{"formula": "Cs₂PbO₃ (cesium lead oxide)", "sg": "Cmcm, orthorhombic", "xc": "r²SCAN", "O 2p orbital occupancy per atom": 5.0, "normalized first moment of the occupied O 2p projected density of states about the VBM [eV]": -1.01}
{"formula": "YRhO₃ (yttrium rhodium oxide)", "sg": "C2/c, monoclinic", "xc": "r²SCAN", "Y 4d orbital occupancy per atom": 1.2, "normalized first moment of the occupied Y 4d projected density of states about the VBM [eV]": -4.47, "Rh 4d orbital occupancy per atom": 7.3, "normalized first moment of the occupied Rh 4d projected density of states about the VBM [eV]": -2.63, "O 2p orbital occupancy per atom": 4.9, "normalized first moment of the occupied O 2p projected density of states about the VBM [eV]": -4.14}